Simulation summary

| Compound | Symmetry | Case | Method | Remark | Result |
|---|---|---|---|---|---|
| hexagonal MgSr5 | P-62m | (10-10) slab, t_film = 12.1 Å | HSE06 | doubtful: it includes the strain energy of another functional's geometry | surface energy 0.4 J/m² |
| triclinic CoHgC4N4Se4 | P1 | substitutional S on the N site (S_N), 1 of 8 replaced | HSE06 | - | calculated widest gap near the Fermi level 1.579 eV; calculated gap between filled and empty levels 1.579 eV; net spin moment of the cell 5 μB; largest spin moment on one atom 2.563 μB |
| tetragonal Ti6CN2 | P4_2/mnm | (001) slab, t_film = 13.7 Å | r²SCAN | - | work function 3.0 eV |
| trigonal Ti2ZrBa3O9 | P-3m1 | neutral interstitial F atom (F_i), calculated in a cell of 30 atoms | PBEsol | - | net spin moment of the cell 1 μB; largest spin moment on one atom 0.234 μB |
| tetragonal Ir4Ti4Zr5 | I4/m | (101) slab, t_film = 4.0 Å | r²SCAN | - | surface energy 2.0 J/m² |
| tetragonal CrBa2O3F | P4/nmm | (100) slab, t_film = 3.9 Å | r²SCAN | - | electron affinity 1.0 eV |
| orthorhombic CuSiO3 | Pmma | - | HSE06+D3(BJ) | not the ground state | calculated gap between filled and empty levels 3.805 eV; largest spin moment on one atom 0.777 μB |
| HfZrO | P3m1 | (11-20) surface, 4.8 Å film | vdW-DF2 | doubtful: it includes the strain energy of another functional's geometry | surface energy 1.6 J/m² |
| orthorhombic Pd4Si | Fdd2 | substitutional Ge on the Si site (Ge_Si), dopant: Ge, 12.5% | r²SCAN | doubtful: the cells may differ in a second way, such as a distortion that only some of them made, so their differences needn't come from the stated change | mean distance from the doped site to its 8 nearest neighbours 2.519 Å; change in volume per atom -2.268 % |
| hexagonal Cu3Pd3Cr | P6_3/m | - | HSE06 | not the ground state; doubtful: it includes the strain energy of another functional's geometry | formation energy -0.1 eV per atom |
| cubic CoK2F6 | Fm-3m | - | PBEsol+SOC | - | magnetic moment 0.1 μB per atom |
| orthorhombic InZnNO | Pmc2_1 | (010) slab, t_film = 17.4 Å | optB88-vdW | - | electron affinity 5.5 eV |